Stillinger-Weber (force field) predicts that cadmium sulfide in R3m (under biaxial strain of +2.25% in the (0001) plane) has a lowest zone-centre optic mode frequency (negative when imaginary) of 53.51 cm^-1.

GGA-PBEsol predicts that Au2 Mg1 O4 in I4$_{1}$/a has a lowest zone-centre optic mode frequency (negative when imaginary) of -58.88 cm^-1, a mean clamped-ion dielectric constant of 7.387 and a static refractive index n(0) averaged over directions of 2.718.

HSE predicts that C11b Ti$_{2}$Pd (under biaxial strain of +0.75% in the (110) plane) has a lowest zone-centre optic mode frequency (negative when imaginary) of 143.9 cm^-1.

GGA-PBEsol gives Bi1 La1 Na2 S4 in P2/m a lowest zone-centre optic mode frequency (negative when imaginary) of 54.18 cm^-1, a mean clamped-ion dielectric constant of 6.680 and a static refractive index n(0) averaged over directions of 2.584.

PET-OMAD-S (machine-learned potential) gives Ge2 Pt1 S2 Te1 in P3m1 a lowest zone-centre optic mode frequency (negative when imaginary) of 38.00 cm^-1.

HSE predicts that In1 O2 V1 in R-3m has a lowest zone-centre optic mode frequency (negative when imaginary) of 68.79 cm^-1.

SevenNet-0 (machine-learned potential) predicts that Nb2 Ta4 W3 in P-3m1 has a lowest zone-centre optic mode frequency (negative when imaginary) of 53.45 cm^-1.

SevenNet-l3i5 (machine-learned potential) gives Rb2PdF5 in P4/mmm a lowest zone-centre optic mode frequency (negative when imaginary) of 42.40 cm^-1.